Relaxed structures from a DFT study of interstitial Al at the C core of the Lomer edge dislocation in SiC (F-43m)

They can include metastable forms and reference structures, such as a clean host or a free molecule. Learned potentials proposed many of the starting structures, and made any amorphous part.

The defect in the dipole's cell (AlC280Si280, charge -1), relaxed in r2SCAN:
561
Lattice="15.3561 -15.482 -1.5404 15.3562 15.482 1.5401 0 0 12.3218" pbc="T T T"
Si 15.381 -13.806 -0.001
C 17.018 -12.712 -0.001
C 13.985 -12.631 0.003
Si 15.761 -9.395 -0.002
Si 18.84 -9.43 -0.003
Si 12.745 -9.334 -0.002
Si 9.728 -9.24 -0.007
C 14.28 -8.274 -0.002
C 17.319 -8.301 -0.003
C 20.436 -8.337 -0.003
C 8.188 -8.223 -0.005
C 11.268 -8.232 -0.004
Si 6.654 -5.183 -0.003
Si 9.721 -5.183 -0.003
Si 12.721 -5.091 -0.003
Si 15.709 -5.001 -0.003
Si 18.795 -4.95 -0.003
Si 21.956 -4.879 -0.004
Si 25.13 -4.877 -0.003
C 8.188 -4.192 -0.003
C 5.19 -4.074 -0.003
C 11.186 -4.075 -0.003
C 14.139 -3.918 -0.003
C 17.177 -3.868 -0.003
C 20.296 -3.792 -0.004
C 23.542 -3.767 -0.004
C 26.791 -3.792 -0.004
Si 7.046 -1.053 -0.004
Si 9.33 -1.054 -0.003
Si 4.223 -0.681 -0.003
Si 12.152 -0.681 -0.003
Si 1.224 -0.582 -0.003
Si 15.152 -0.583 -0.003
Si 18.141 -0.518 -0.004
Si 28.947 -0.517 -0.004
Si 21.041 -0.325 -0.004
Al 23.547 -0.276 -0.005
Si 26.049 -0.322 -0.003
Si 23.536 -2.447 1.374
C 15.113 -14.898 1.535
Si 14.106 -11.556 1.543
Si 17.151 -11.622 1.54
C 15.689 -10.483 1.541
C 18.779 -10.549 1.539
C 12.695 -10.381 1.543
Si 8.188 -7.211 1.536
Si 11.267 -7.212 1.537
Si 14.282 -7.209 1.539
Si 17.321 -7.192 1.539
Si 20.432 -7.187 1.54
Si 23.544 -7.18 1.538
C 6.645 -6.198 1.537
C 9.73 -6.198 1.537
C 12.768 -6.137 1.538
C 15.775 -6.091 1.539
C 18.853 -6.073 1.539
C 21.977 -6.021 1.54
Si 8.188 -3.19 1.538
Si 5.265 -3.032 1.538
Si 11.112 -3.033 1.538
Si 14.005 -2.833 1.539
Si 17.033 -2.769 1.539
Si 20.159 -2.671 1.542
Si 26.928 -2.67 1.541
C 6.779 -2.059 1.538
C 9.599 -2.061 1.538
C 3.959 -1.764 1.537
C 12.417 -1.764 1.537
C 15.408 -1.672 1.537
C 18.457 -1.608 1.531
C 28.632 -1.607 1.531
C 21.539 -1.426 1.53
C 25.552 -1.422 1.528
Si 6.26 1.441 1.538
Si 10.115 1.441 1.538
Si 3.092 1.606 1.538
Si 13.284 1.606 1.538
Si 16.351 1.676 1.539
Si 19.344 1.786 1.547
Si 27.744 1.787 1.547
Si 22.193 2.044 1.518
Si 24.895 2.045 1.518
C 8.188 2.419 1.538
C 4.81 2.665 1.538
C 11.565 2.664 1.538
C 14.714 2.77 1.539
C 17.747 2.85 1.543
C 20.652 3.044 1.549
C 26.436 3.045 1.55
C 23.544 3.238 1.502
Si 6.627 5.967 1.537
Si 9.748 5.967 1.537
Si 12.891 6.052 1.538
Si 15.97 6.087 1.538
Si 18.986 6.148 1.538
Si 22.003 6.242 1.533
C 8.188 7.134 1.537
C 11.296 7.146 1.537
C 14.412 7.181 1.538
C 17.452 7.208 1.537
C 20.463 7.251 1.536
Si 19.011 10.391 1.537
Si 12.936 10.532 1.537
Si 16.022 10.481 1.537
C 14.554 11.614 1.537
C 17.592 11.564 1.537
C 23.543 -3.62 3.03
Si 15.341 -13.816 3.078
C 16.994 -12.719 3.078
C 13.942 -12.649 3.079
Si 15.759 -9.395 3.08
Si 18.839 -9.431 3.079
Si 12.743 -9.333 3.08
Si 9.725 -9.245 3.072
C 14.278 -8.273 3.08
C 17.318 -8.301 3.08
C 20.435 -8.337 3.079
C 8.188 -8.225 3.075
C 11.264 -8.234 3.076
Si 6.654 -5.183 3.078
Si 9.721 -5.184 3.078
Si 12.723 -5.091 3.079
Si 15.714 -4.998 3.08
Si 18.802 -4.948 3.079
Si 21.963 -4.836 3.059
Si 25.124 -4.835 3.059
C 8.188 -4.193 3.078
C 5.189 -4.075 3.078
C 11.187 -4.075 3.079
C 14.144 -3.918 3.079
C 17.186 -3.866 3.079
C 20.303 -3.789 3.078
C 26.784 -3.788 3.077
Si 9.334 -1.051 3.077
Si 7.042 -1.048 3.078
Si 4.2 -0.68 3.077
Si 12.176 -0.681 3.077
Si 1.162 -0.582 3.076
Si 15.214 -0.583 3.076
Si 18.306 -0.511 3.073
Si 28.783 -0.51 3.073
Si 21.476 -0.362 3.071
Si 25.612 -0.36 3.07
C 5.916 0.379 3.077
C 10.458 0.378 3.077
C 2.831 0.519 3.077
C 13.545 0.519 3.077
C 16.619 0.584 3.075
C 19.701 0.69 3.076
C 27.387 0.691 3.076
C 22.714 1.035 3.058
C 24.374 1.036 3.059
Si 8.188 3.594 3.079
Si 4.926 3.773 3.079
Si 11.45 3.773 3.079
Si 14.581 3.86 3.08
Si 17.626 3.925 3.083
Si 20.587 4.083 3.077
Si 26.5 4.084 3.078
Si 23.544 4.228 3.05
C 6.604 4.801 3.078
C 9.771 4.801 3.078
C 12.952 4.933 3.079
C 16.043 4.999 3.081
C 19.037 5.101 3.082
C 22.016 5.23 3.067
C 25.071 5.23 3.068
Si 11.299 8.296 3.08
Si 14.41 8.291 3.079
Si 17.449 8.274 3.079
Si 20.465 8.271 3.077
C 18.964 9.346 3.078
C 12.879 9.41 3.079
C 15.956 9.392 3.079
C 9.753 9.461 3.08
Si 17.726 12.649 3.079
Si 14.698 12.714 3.079
C 16.324 13.811 3.077
C 15.093 -14.903 4.617
Si 14.091 -11.565 4.617
Si 17.142 -11.626 4.618
C 18.774 -10.551 4.618
C 15.679 -10.488 4.618
C 12.682 -10.389 4.618
Si 8.188 -7.214 4.618
Si 11.265 -7.214 4.618
Si 14.285 -7.206 4.619
Si 17.325 -7.189 4.619
Si 20.439 -7.179 4.615
Si 23.544 -7.172 4.614
C 6.645 -6.199 4.618
C 9.73 -6.199 4.618
C 12.768 -6.138 4.619
C 15.779 -6.088 4.619
C 18.858 -6.069 4.619
C 21.989 -6.001 4.611
Si 8.188 -3.188 4.618
Si 5.258 -3.03 4.618
Si 11.118 -3.03 4.618
Si 14.025 -2.829 4.617
Si 17.076 -2.759 4.616
Si 20.236 -2.659 4.612
Si 26.852 -2.659 4.612
Si 23.544 -2.508 4.594
C 6.775 -2.058 4.618
C 9.601 -2.059 4.618
C 3.945 -1.764 4.617
C 12.431 -1.764 4.617
C 15.441 -1.672 4.616
C 18.531 -1.608 4.614
C 28.557 -1.607 4.614
C 21.743 -1.473 4.611
C 25.345 -1.472 4.61
Si 6.25 1.439 4.618
Si 10.125 1.439 4.618
Si 3.071 1.602 4.618
Si 13.305 1.602 4.618
Si 16.391 1.666 4.618
Si 19.411 1.759 4.618
Si 27.677 1.759 4.619
Si 22.251 2.057 4.606
Si 24.836 2.057 4.607
C 8.188 2.419 4.618
C 4.799 2.663 4.618
C 11.576 2.662 4.618
C 14.737 2.763 4.618
C 17.789 2.833 4.619
C 20.694 3.029 4.615
C 26.394 3.029 4.616
C 23.544 3.291 4.609
Si 6.627 5.967 4.619
Si 9.749 5.967 4.619
Si 12.893 6.051 4.62
Si 15.973 6.087 4.62
Si 18.989 6.149 4.62
Si 22.007 6.238 4.612
C 8.188 7.134 4.618
C 11.297 7.145 4.62
C 14.414 7.181 4.62
C 17.453 7.209 4.62
C 20.467 7.248 4.616
Si 19.009 10.392 4.619
Si 12.929 10.535 4.619
Si 16.017 10.484 4.62
C 14.546 11.617 4.62
C 17.588 11.564 4.619
Si 15.341 -13.816 6.157
C 16.994 -12.719 6.157
C 13.942 -12.649 6.156
Si 15.759 -9.395 6.155
Si 18.841 -9.428 6.156
Si 12.743 -9.334 6.155
Si 9.725 -9.245 6.163
C 14.279 -8.274 6.156
C 17.319 -8.301 6.156
C 20.439 -8.331 6.157
C 8.188 -8.225 6.16
C 11.264 -8.235 6.16
Si 6.653 -5.182 6.157
Si 9.723 -5.182 6.158
Si 12.727 -5.088 6.157
Si 15.722 -4.994 6.157
Si 18.812 -4.94 6.157
Si 21.967 -4.849 6.157
Si 25.12 -4.849 6.157
C 8.188 -4.191 6.158
C 5.186 -4.073 6.157
C 11.19 -4.074 6.157
C 14.15 -3.916 6.157
C 17.199 -3.86 6.157
C 20.323 -3.779 6.157
C 26.764 -3.779 6.157
C 23.544 -3.659 6.157
Si 7.041 -1.048 6.158
Si 9.335 -1.049 6.158
Si 4.192 -0.681 6.158
Si 12.184 -0.681 6.157
Si 1.146 -0.584 6.158
Si 15.23 -0.584 6.157
Si 18.333 -0.515 6.157
Si 28.755 -0.515 6.157
Si 21.534 -0.371 6.157
Si 25.553 -0.371 6.157
C 5.911 0.377 6.158
C 10.464 0.376 6.158
C 2.82 0.516 6.158
C 13.555 0.517 6.157
C 16.639 0.578 6.157
C 19.736 0.673 6.157
C 27.352 0.674 6.157
C 22.723 1.051 6.157
C 24.365 1.051 6.158
Si 8.188 3.594 6.158
Si 4.922 3.772 6.158
Si 11.454 3.772 6.158
Si 14.59 3.856 6.158
Si 17.64 3.917 6.157
Si 20.605 4.076 6.157
Si 26.483 4.076 6.158
Si 23.544 4.25 6.157
C 6.603 4.801 6.158
C 9.773 4.801 6.158
C 12.957 4.931 6.158
C 16.053 4.994 6.157
C 19.049 5.093 6.157
C 22.015 5.239 6.157
C 25.072 5.239 6.158
Si 11.292 8.304 6.155
Si 14.407 8.293 6.159
Si 17.447 8.276 6.159
Si 20.466 8.269 6.158
C 18.964 9.345 6.159
C 12.874 9.413 6.16
C 15.953 9.394 6.159
C 9.742 9.481 6.151
Si 14.656 12.723 6.156
Si 17.707 12.653 6.158
C 16.291 13.811 6.157
C 15.113 -14.898 7.7
Si 14.106 -11.557 7.691
Si 17.151 -11.622 7.694
C 15.689 -10.483 7.694
C 18.78 -10.549 7.695
C 12.695 -10.382 7.692
Si 8.188 -7.211 7.699
Si 11.268 -7.211 7.698
Si 14.285 -7.208 7.696
Si 17.325 -7.19 7.695
Si 20.439 -7.179 7.699
Si 23.544 -7.173 7.7
C 6.644 -6.198 7.697
C 9.731 -6.198 7.698
C 12.77 -6.137 7.697
C 15.779 -6.089 7.695
C 18.858 -6.07 7.695
C 21.989 -6.001 7.703
Si 8.188 -3.188 7.697
Si 5.258 -3.03 7.697
Si 11.118 -3.03 7.697
Si 14.025 -2.829 7.698
Si 17.076 -2.759 7.698
Si 20.236 -2.659 7.702
Si 26.852 -2.659 7.702
Si 23.543 -2.508 7.72
C 6.775 -2.058 7.697
C 9.601 -2.059 7.697
C 3.944 -1.764 7.698
C 12.431 -1.764 7.698
C 15.441 -1.672 7.698
C 18.531 -1.608 7.701
C 28.557 -1.607 7.701
C 21.743 -1.473 7.703
C 25.345 -1.472 7.704
Si 6.25 1.439 7.697
Si 10.125 1.439 7.697
Si 3.071 1.602 7.697
Si 13.305 1.602 7.697
Si 16.391 1.666 7.697
Si 19.411 1.759 7.696
Si 27.677 1.759 7.696
Si 22.251 2.057 7.708
Si 24.836 2.057 7.709
C 8.188 2.418 7.697
C 4.799 2.662 7.697
C 11.576 2.662 7.697
C 14.738 2.762 7.697
C 17.789 2.833 7.695
C 20.694 3.029 7.698
C 26.394 3.029 7.699
C 23.544 3.291 7.706
Si 6.628 5.97 7.697
Si 9.747 5.97 7.697
Si 12.891 6.054 7.696
Si 15.972 6.087 7.695
Si 18.989 6.148 7.695
Si 22.007 6.237 7.703
C 8.188 7.14 7.697
C 11.292 7.151 7.697
C 14.413 7.181 7.696
C 17.453 7.208 7.695
C 20.467 7.248 7.699
Si 19.005 10.394 7.697
Si 12.919 10.542 7.697
Si 16.009 10.489 7.698
C 14.533 11.623 7.698
C 17.581 11.567 7.698
Si 15.381 -13.806 9.235
C 17.018 -12.712 9.236
C 13.985 -12.632 9.232
Si 15.762 -9.395 9.236
Si 18.841 -9.43 9.236
Si 12.745 -9.334 9.236
Si 9.729 -9.24 9.241
C 14.28 -8.274 9.236
C 17.32 -8.3 9.236
C 20.436 -8.337 9.235
C 8.188 -8.223 9.239
C 11.268 -8.232 9.238
Si 6.653 -5.182 9.237
Si 9.722 -5.183 9.237
Si 12.724 -5.09 9.237
Si 15.715 -4.999 9.235
Si 18.803 -4.949 9.235
C 8.188 -4.192 9.237
C 5.188 -4.074 9.237
C 11.188 -4.075 9.237
C 14.144 -3.918 9.236
C 17.186 -3.866 9.235
C 20.304 -3.79 9.236
C 26.784 -3.789 9.237
Si 9.334 -1.05 9.238
Si 7.042 -1.049 9.238
Si 4.2 -0.681 9.238
Si 12.176 -0.681 9.238
Si 1.162 -0.583 9.239
Si 15.214 -0.583 9.238
Si 18.306 -0.511 9.242
Si 28.782 -0.51 9.242
Si 21.476 -0.361 9.243
Si 25.611 -0.361 9.244
C 5.917 0.378 9.238
C 10.459 0.378 9.238
C 2.831 0.519 9.239
C 13.545 0.519 9.238
C 16.619 0.584 9.24
C 19.701 0.69 9.238
C 27.387 0.69 9.238
Si 8.188 3.595 9.236
Si 4.926 3.773 9.236
Si 11.449 3.773 9.236
Si 14.58 3.86 9.234
Si 17.625 3.925 9.231
Si 20.587 4.083 9.236
Si 26.5 4.083 9.237
C 6.605 4.802 9.236
C 9.771 4.802 9.236
C 12.951 4.933 9.235
C 16.043 4.999 9.234
C 19.037 5.1 9.232
C 22.016 5.229 9.247
C 25.071 5.23 9.247
Si 11.292 8.303 9.239
Si 14.407 8.292 9.235
Si 17.447 8.275 9.236
Si 20.464 8.271 9.238
C 18.962 9.346 9.237
C 12.874 9.413 9.235
C 15.952 9.393 9.236
C 9.742 9.481 9.243
Si 14.656 12.723 9.239
Si 17.707 12.653 9.238
C 16.29 13.811 9.239
Si 21.963 -4.836 9.255
Si 25.125 -4.836 9.255
C 23.544 -3.621 9.283
C 22.714 1.035 9.255
C 24.374 1.036 9.256
Si 23.544 4.228 9.264
C 15.207 -14.888 10.778
Si 14.112 -11.554 10.778
Si 17.157 -11.62 10.778
C 15.694 -10.481 10.778
C 18.783 -10.548 10.778
C 12.697 -10.383 10.778
Si 8.188 -7.21 10.778
Si 11.268 -7.211 10.778
Si 14.283 -7.209 10.777
Si 17.322 -7.192 10.777
Si 20.433 -7.187 10.775
Si 23.544 -7.18 10.777
C 6.644 -6.197 10.778
C 9.731 -6.198 10.778
C 12.769 -6.137 10.778
C 15.776 -6.091 10.777
C 18.853 -6.073 10.776
C 21.977 -6.021 10.775
Si 8.188 -3.19 10.778
Si 5.264 -3.032 10.777
Si 11.112 -3.033 10.777
Si 14.006 -2.833 10.777
Si 17.034 -2.769 10.776
Si 20.16 -2.671 10.773
Si 26.927 -2.67 10.774
C 6.778 -2.06 10.777
C 9.598 -2.061 10.777
C 3.958 -1.764 10.779
C 12.417 -1.764 10.779
C 15.408 -1.672 10.778
C 18.457 -1.608 10.783
C 28.631 -1.607 10.783
C 21.54 -1.426 10.785
C 25.549 -1.423 10.787
Si 6.26 1.441 10.777
Si 10.115 1.44 10.777
Si 3.092 1.606 10.777
Si 13.283 1.606 10.777
Si 16.351 1.676 10.775
Si 19.344 1.786 10.767
Si 27.744 1.787 10.767
Si 22.193 2.044 10.796
Si 24.895 2.045 10.797
C 8.188 2.419 10.777
C 4.81 2.665 10.777
C 11.565 2.664 10.777
C 14.714 2.77 10.776
C 17.747 2.85 10.772
C 20.652 3.044 10.765
C 26.436 3.045 10.765
C 23.544 3.238 10.812
Si 6.628 5.967 10.777
Si 9.748 5.967 10.777
Si 12.89 6.052 10.776
Si 15.97 6.087 10.776
Si 18.986 6.148 10.776
Si 22.003 6.242 10.781
C 8.188 7.135 10.777
C 11.295 7.145 10.776
C 14.411 7.181 10.776
C 17.451 7.208 10.776
C 20.463 7.25 10.778
Si 19.008 10.392 10.777
Si 12.929 10.534 10.776
Si 16.017 10.484 10.776
C 14.545 11.616 10.776
C 17.587 11.564 10.777
Si 23.54 -2.449 10.939
C 5.93 0.38 12.318
C 10.444 0.379 12.319
C 2.866 0.523 12.319
C 13.509 0.522 12.318
C 16.525 0.593 12.318
C 19.443 0.711 12.318
C 27.647 0.713 12.318
C 22.17 1.04 12.318
C 24.919 1.042 12.318
Si 8.188 3.594 12.318
Si 4.929 3.774 12.318
Si 11.447 3.774 12.318
Si 14.575 3.862 12.318
Si 17.619 3.928 12.318
Si 20.586 4.08 12.318
Si 26.501 4.081 12.318
Si 23.544 4.24 12.318
C 6.606 4.802 12.318
C 9.77 4.802 12.318
C 12.949 4.934 12.318
C 16.038 5 12.318
C 19.034 5.099 12.318
C 22.012 5.235 12.318
C 25.076 5.235 12.318
Si 11.298 8.295 12.315
Si 14.41 8.29 12.318
Si 17.448 8.274 12.317
Si 20.464 8.271 12.318
C 18.963 9.346 12.318
C 12.878 9.409 12.317
C 15.956 9.391 12.317
C 9.753 9.461 12.315
Si 17.726 12.649 12.317
Si 14.698 12.714 12.316
C 16.323 13.811 12.319
